DFT results

crystal	symmetry	system	method	remark	result
FeMnBaP2	-	(100) slab, ~8 Å thick, outermost Mn replaced by Co	DFT (r2SCAN)	-	net magnetization 0.60 Bohr magnetons per atom
Ga9Al16Pb2P18As9	Cm	far pair	hybrid DFT (HSE06)	-	calculated widest DOS gap near the Fermi level E_F 1.161 eV
Mg4CuO5	I4/mmm	(110) surface, 8.4 Å film	r2SCAN+D4	doubtful: it includes the strain energy of another functional's geometry	surface energy γ 1.10 J m⁻²
orthorhombic Zn5Au4Y2	Fmmm	neutral Zn vacancy (site 1 of 3), supercell size: 33 atoms, reference: pure elements	DFT (r2SCAN)	-	defect formation energy 1.11 eV
tetragonal Pd2TiSc	P4/mmm	(110) facet, 4.5-Å-thick slab	SOGGA	-	calculated energy gap 0.00 eV
TiPdSi	Pnma	(110) surface, 8.0 Å film	DFT (PBEsol)	-	workfunction 4.11 eV
tetragonal Co7Mn3	P4/mmm	-	DFT (PBEsol)	not the ground state; doubtful	bulk modulus B 261 GPa
inverse perovskite Ba3SiO	-	(001) facet, 3.7-Å-thick slab	DFT (PBEsol)	-	ionization energy 2.17 eV
monoclinic RbO8	C2/m	(100) facet, 7.0-Å-thick slab	TM	-	near-Fermi-level density of states (DOS, window half-width ≈ 0.2 eV) 0.399 states/eV per atom
rhombohedral InYSe3	R3c	(11-20) facet, 10.6-Å-thick slab	DFT (r2SCAN)	-	E_vac − E_CBM 4.70 eV
tetragonal Cd3BeTe4	I-42m	-	MACE-MPA-0 (machine-learned potential)	-	VRH shear modulus G 15.00 GPa; modulus of elasticity (Hill average) 40.01 GPa; second-order elastic constant C11 51.82 GPa; second-order elastic constant C12 33.82 GPa; second-order elastic constant C13 34.51 GPa; second-order elastic constant C33 51.25 GPa
GeP	-	neutral antisite P on the Ge sublattice in a sheet, 48 atoms/cell	r2SCAN+D3(BJ)-ATM	-	workfunction 4.24 eV